Task: estimate the DFT (r2SCAN) result for Mo2SnBa2N4 [P-1, No. 2].
Answer: mean atomic volume 20.8 Å3/atom

Q: What does r2SCAN+U give for rutile FeO2?
A: The shear modulus μ is 68 GPa and the Young modulus is 177 GPa.